Simulation summary

MnFe4Ni [Amm2], (010) surface, 5.7 Å film; GGA-PBEsol; workfunction 4.13 eV
VTaO₄ [C2/m], neutral F interstitial defect, 36-atom cell; GGA-PBEsol (remark: doubtful: it relaxed to a cell whose proportions differ from the given one's by over 8%); net μ_spin per cell 11 μB; highest spin moment of any atom 1.409 μB
RhHg₂ [P4/mmm], Mg substituting for Hg, 1 in 16; HSE12s; electronic DOS in a window of about ±0.4 eV centered on the Fermi energy 0.280 states/eV per atom
MnPdO₄ [C2/m], nanosheet, 1 layer; HSE (remark: not the ground state); average electron effective mass 0.72 m_e
AgHg₂AlTe₄ [I4̄2m], Au substituting for Hg, 1 in 8; r²SCAN; cell length a 6.457 angstrom; unit-cell edge length c 12.54 angstrom; average distance from the dopant site to its 4 nearest neighbors 2.732 angstrom; change in cell volume per atom -1.159 %
MgLaGa₂Al [I4̄m2], neutral La-on-Mg antisite defect, 25-atom cell, from the pure elements; HSE (remark: doubtful: it includes the strain energy of another functional's geometry); formation energy 1.55 eV
Sn4SiGe3 [P3m1]; GGA-PBEsol; V/N 28.1 Å3/atom
IrCoSi [P4/nmm]; PBEsol+DMFT; largest long-lived d-shell local moment in the paramagnetic state 0.298 μB; maximum equal-time d-shell moment 1.407 μB
NiRhF₆ [P312]; HSE (remark: doubtful); calculated band-gap energy 1.75 eV
HfZrC [P3m1], O substituting for C, 1 in 9; HSE; electronic DOS in a window of about ±0.4 eV centered on the Fermi energy 0.557 states/eV per atom
TiVO₄ [P2₁/m], (0 1 0) surface plane, 11.0 Å film; r²SCAN; surface energy σ 0.45 J m-2
YNbN₂ [Pnma]; SevenNet-0 (machine-learned potential) (remark: without LO-TO splitting); ω_max(Γ) 509 cm-1
CsLiSeO4 [F-43m]; GGA-PBEsol (remark: doubtful); direction-averaged hole mass mh (harmonic mean) 2.739 m_e
MgCd₂SSe₂ [Imm2], Sb substituting for Se, 1 in 10; HSE; ΔE_sub 2.84 eV
FeCo₃Ni₂ [P1̄]; HSE (remark: doubtful: it includes the strain energy of another functional's geometry); E_form -0.16 eV per atom
CaLa₄Ag₅ [P4/mmm], (1 1 0) surface plane, 7.8 Å film; HISS; calculated band-gap energy 0.00 eV